First-principles data

[r2SCAN] Li3Lu2ScTe6 (space group P-31m): εs = 19.2
[PBEsol] H4 I3 N1 Sn1 (space group R3, #146) (remark: doubtful: two programs disagree under PBEsol): εs = 18.9